First-principles data

MgNi₄Zn₈ (space group I4/mmm, tetragonal) was studied in r2SCAN meta-GGA, where its energy of formation equals -0.2 eV per atom.

Within HSE06+D3, CuIn₃Sb₂Te₂ (space group P4̄m2, tetragonal) is found to have an energy of formation of -0.2 eV per atom.

Pt5ZnP (space group P4/mmm) was studied in r2SCAN meta-GGA, where its energy of formation equals -0.5 eV per atom.

Within r2SCAN meta-GGA, GaNb3O9 (space group Pc) (no spin) is found to have an energy of formation of -2.7 eV per atom.

Within r2SCAN meta-GGA, BaSrSmSbO₆ (space group F4̄3m, cubic) is found to have an energy of formation of -2.9 eV per atom.

Within r²SCAN+rVV10, MgCuIn2 (space group Cmcm) is found to have an energy of formation of -0.1 eV per atom.

Ba₄Nb₂WO₁₂ (space group R3̄m, rhombohedral) was studied in r²SCANh, where its energy of formation equals -3.1 eV per atom.

Ag5B3 (space group I4/mcm) was studied in r2SCAN meta-GGA, where its energy of formation equals 0.7 eV per atom.

Within r²SCAN+rVV10, Sc₇V₉O₂₄ (space group P1, triclinic) is found to have an energy of formation of -3.2 eV per atom.

Within r2SCAN meta-GGA, Ca₂Ni₂Cu (space group Immm, orthorhombic) is found to have an energy of formation of -0.1 eV per atom.

Within r2SCAN meta-GGA, Sr₂Ir₂In (space group C2/c, monoclinic) is found to have an energy of formation of -0.4 eV per atom.

ordered InSb₀.₁₂₅As₀.₈₇₅ (space group F4̄3m, cubic) was studied in r²SCAN+rVV10, where its energy of formation equals -0.3 eV per atom.

Within PBE0, alpha-CsCl (space group Pm3̄m, cubic) is found to have an energy of formation of -2.1 eV per atom. When it is measured, the formation enthalpy is -442.8 kJ/mol, or -2.295 eV/atom (298 K).

Within r2SCAN meta-GGA, Mn₂Fe₃Ga₃ (space group Pmmm, orthorhombic) is found to have an energy of formation of -0.1 eV per atom.

LaSc₂O₄ (space group Cmcm, orthorhombic) was studied in r2SCAN meta-GGA, where its energy of formation equals -3.6 eV per atom.

ScInSe₂ (space group R3̄m, rhombohedral) was studied in r²SCAN+rVV10, where its energy of formation equals -1.4 eV per atom.

Within r2SCAN meta-GGA, double perovskite Ba₂CaTeO₆ is found to have an energy of formation of -2.6 eV per atom.

AgMgGaTe₃ (space group I4̄2d, tetragonal) was studied in r2SCAN meta-GGA, where its energy of formation equals -0.6 eV per atom.

Hg₂CdTe₃ (space group Cc, monoclinic) was studied in r²SCAN+rVV10, where its energy of formation equals -0.3 eV per atom.

Within r²SCAN+rVV10, ordered Mg₀.₅Zn₀.₅S (space group P4̄m2, tetragonal) is found to have an energy of formation of -1.3 eV per atom.

Within r²SCAN+U, Mg₂Ni₃O₈ (space group R3̄m, rhombohedral) is found to have an energy of formation of -1.5 eV per atom.

Within vdW-DF-cx, Y₃Te₂S (space group P3̄m1, trigonal) is found to have an energy of formation of -1.6 eV per atom.

RaCu₂O₂ (space group I4₁/amd, tetragonal) was studied in r2SCAN meta-GGA, where its energy of formation equals -1.4 eV per atom.

Within r2SCAN meta-GGA, Bi₂MgMnO₆ (space group P2₁/c, monoclinic) is found to have an energy of formation of -1.9 eV per atom.